## ordered Sc0.375In0.125Al0.5N (Cm), neutral missing Al atom (site 2 of 4), 32-atom cell, chemical potentials of the pure elements
PET-OMat-S (machine-learned potential) results
defect formation energy: 7.16 eV

## ordered GaTe0.125Se0.75S0.125 (P3m1), neutral missing Ga atom (site 3 of 8), 48-atom cell, chemical potentials of the pure elements
MACE-MPA-0+D3(BJ) (machine-learned potential) results
defect formation energy: 1.39 eV

## Zn3Sn2O7 (Cmc2_1), neutral missing Sn atom, 48-atom cell, chemical potentials of the pure elements
PBEsol results
defect formation energy: 10.18 eV

## Ti6AlAs2 (P31m), neutral missing Ti atom (11-fold site), 27-atom cell, chemical potentials of the pure elements
r2SCAN-L results
remark: doubtful: it includes the strain energy of another functional's geometry
defect formation energy: 1.02 eV